r2SCAN predicts that Hf2Pd9Ag in P4/mmm (remark: metallic, and in good metals electrons carry most of the heat) has a Pugh's ratio B/G of 2.62, a longitudinal speed of sound of 4.59 km/s, a sound velocity v_T (shear mode) of 2.31 km/s, an average speed of sound of 2.59 km/s, a Debye temp. of 308 K and a lower limit of lattice thermal conductivity of 0.82 W m-1 K-1. r2SCAN predicts that tetragonal Al9Ru5Y2 in No. 139 has a mean imaginary part of the interband dielectric function from 800 to 2500 nm of 20. r2SCAN gives ScMg2In in Amm2 an absorption cross section per unit volume of a small sphere in water from 400 to 700 nm of 17 μm²/μm³ and an absorption cross section per unit volume of a small sphere in water from 700 to 1350 nm of 4.4 μm²/μm³. r2SCAN gives the 119Sn Mössbauer spectrum of CeMgSn2 in I-42m an average Mössbauer isomer shift (IS) referenced to CaSnO3 or SnO2 of 2.08 mm/s. r2SCAN gives tetragonal Ga2AgSc3 in No. 123 an energy width ΔE of the hyperbolic window of 0.00 eV and a mean imaginary part of the interband dielectric function from 800 to 2500 nm of 32. r2SCAN+U gives tetragonal NiSr2O3F in No. 107 a transport spin polarisation of 100 %. r2SCAN+rVV10 predicts that monoclinic HfCl2 in No. 11 has an in-plane m_e* of 0.42 m₀, an electron DOS effective mass of 2.7 m₀, an effective DOS N_c (T = 300 K) of 1.1e+20 per cm³, an E_CB2 − E_CB1 of 0.02 eV, an effective mass (holes) of 1.1 m₀ and a hole effective mass parallel to the layers of 0.92 m₀. r2SCAN predicts that Ti2Ni9Zn in P4/mmm has a bare Drude plasma energy of 2.62 eV, a lowest of the three principal unscreened plasma energies of 2.27 eV, an energy of the lowest plasmon mode of 12.60 eV, a −ε_1/ε_2 at 633 nm of 0.19, a solar absorptivity of the opaque material of 35 % and a light transmittance τ_v of a 10 nm layer of 12 %.